Computed values

We ran ωB97M-V//ωB97X-D3(BJ) on the gas-phase dissociation SiMe3(NCO)⁺ → SiMe3⁺ + NCO (remark: not checked against measurements) and found that its dissociation energy at 0 K is 1.81 eV.
When the gas-phase dissociation SiMe3F⁺ → SiMe2F⁺ + CH3 is calculated with ωB97M-V//ωB97X-D3(BJ) (remark: not checked against measurements), the dissociation energy at 0 K is 0.90 eV.
When the gas-phase dissociation SnCl2(NMe2)⁻ → SnCl2⁻ + NMe2 is calculated with ωB97M-V//ωB97X-D3(BJ) (remark: not checked against measurements), the dissociation energy at 0 K is 2.56 eV.
We ran ωB97M-V//ωB97X-D3(BJ) on the dissociation of gaseous CHFClI⁺ into CHFI and Cl⁺ (remark: not checked against measurements) and found that its dissociation energy at 0 K is 6.60 eV.
When the gas-phase dissociation FeF2(CO)3⁻ → FeF(CO)3 + F⁻ is calculated with ωB97M-V//ωB97X-D3(BJ) (remark: not checked against measurements; far from the other functionals; a ground state's spin is unsure), the dissociation energy at 0 K is 2.44 eV.
When the gas-phase reaction RuF(OH)⁻ → Ru(OH) + F⁻ is calculated with ωB97M-V//ωB97X-D3(BJ) (remark: not checked against measurements), the dissociation energy at 0 K is 3.48 eV.
When the SiClBr⁺ + O dissociation pathway of isolated SiOClBr⁺ is calculated with ωB97M-V//ωB97X-D3(BJ) (remark: not checked against measurements), the dissociation energy at 0 K is 4.33 eV.
We ran ωB97M-V//ωB97X-D3(BJ) on the gas-phase reaction Se(CF$_3$)Cl⁻ → Se(CF$_3$) + Cl⁻ (remark: not checked against measurements) and found that its dissociation energy at 0 K is 1.07 eV.
We ran ωB97M-V//ωB97X-D3(BJ) on the gas-phase dissociation Mg(EtCp)2⁺ → Mg(EtCp) + EtCp⁺ (remark: not checked against measurements; a ground state's spin is unsure) and found that its dissociation energy at 0 K is 3.88 eV.
When removal of one neutral CF$_3$ fragment from the free In(CF$_3$)$_2$⁻ ion to leave In(CF$_3$)⁻ is calculated with ωB97M-V//ωB97X-D3(BJ) (remark: not checked against measurements), the dissociation energy at 0 K is 3.12 eV.
When the gas-phase dissociation Ni(NMe2)2⁻ → Ni(NMe2) + NMe2⁻ is calculated with ωB97M-V//ωB97X-D3(BJ) (remark: not checked against measurements), the dissociation energy at 0 K is 3.71 eV.
When the gas-phase dissociation W(C6H6)(CO)2⁻ → W(C6H6)(CO)⁻ + CO is calculated with ωB97M-V//ωB97X-D3(BJ) (remark: not checked against measurements; a ground state's spin is unsure), the dissociation energy at 0 K is 2.77 eV.
When the gas-phase dissociation SiH3(Me-amd)⁻ → SiH2(Me-amd) + H⁻ (Me-amd: N,N'-dimethylacetamidinato) is calculated with ωB97M-V//ωB97X-D3(BJ) (remark: not checked against measurements; the ion is at best metastable; a dipole-bound anion wouldn't show in this basis), the dissociation energy at 0 K is 2.40 eV.
We ran ωB97M-V//ωB97X-D3(BJ) on gas-phase OH elimination from Os(OH)⁺ leaving bare Os⁺ (remark: not checked against measurements; includes a large, rough spin-orbit shift) and found that its dissociation energy at 0 K is 3.73 eV.
When the gas-phase reaction TiCl$_3$(NH$_3$)⁻ → TiCl$_2$(NH$_3$) + Cl⁻ is calculated with ωB97M-V//ωB97X-D3(BJ) (remark: not checked against measurements), the dissociation energy at 0 K is 2.38 eV.
We ran ωB97M-V//ωB97X-D3(BJ) on the gas-phase dissociation ZrF4(OMe2)⁺ (in loosely held pieces) → ZrF4⁺ + Me2O (remark: not checked against measurements) and found that its dissociation energy at 0 K is 4.36 eV.